| Crystal | Method | Remark | E_seg relative to the most stable bulk Mo site (negative = bound) [eV] |
|---|---|---|---|
| GB diffusion of Cl in bcc Mo (along the Σ5(210)[001] STGB) | DFT (r2SCAN) | this method missed its lab check; may depend on the cell's width | -2.73 |